Computed values

surface reaction Si2H6_ads → SiH3SiH2_ads + H_ads on Ru(0001) with 11.8 × 10¹⁴ cm⁻² of preadsorbed O, 1.02 nm² of surface per periodic cell by rev-vdW-DF2 (remark: this method missed its lab check on clean surfaces' barriers) => activation energy of the reverse reaction from the separately adsorbed products 0.74 eV
the gas-phase reaction Mo(CO)6 → Mo(CO)5 + CO by a collision-limit estimate on r²SCAN-D4//PBE0-D3(BJ) (remark: not checked against measurements) => log10 of an upper bound on the high-pressure rate constant in s⁻¹ at 200 °C 0.0, log10 of an upper bound on the high-pressure rate constant in s⁻¹ at 300 °C 3.2, log10 of an upper bound on the high-pressure rate constant in s⁻¹ at 400 °C 5.5
CuAl2 in I4/mcm, Ag solute, chemical-potential range limited by precipitation of the pure elements or by vacancies forming spontaneously, without other compounds as competing phases by r²SCAN (remark: this method missed its lab check) => Q (V_Al mechanism, equilibrium, Cu-rich, from the most stable site) 1.59 eV, activation energy for Al-vacancy-mediated diffusion at equilibrium under Al-rich conditions, referenced to the most stable site 1.96 eV
bare GaAs(110) following chlorine adsorption, 3.0 × 10¹⁴ cm⁻² Cl added, reaction HCl(g) → Cl(surface) + 1/2 H2(g), simulation cell with a 1.35 nm² cross-section parallel to the surface by RPBE//r²SCAN+rVV10 (remark: r2SCAN+rVV10 missed its lab check on metals; a rebuilt layer, which a real surface needn't reach) => cumulative average reaction energy up to this coverage, starting from zero -0.55 eV